At the vdW-DF-cx level, V2Pd (P4/nmm) shows a near-Fermi-level density of states (DOS, window half-width ≈ 0.4 eV) of 0.959 states/eV per atom. According to HISS, a neutral Au antisite on the Ag site (Au_{Ag}) in triclinic Zn4Ag4Au5 (P-1) (26 atoms/cell) (remark: doubtful) has a near-Fermi-level density of states (DOS, window half-width ≈ 0.4 eV) of 0.261 states/eV per atom.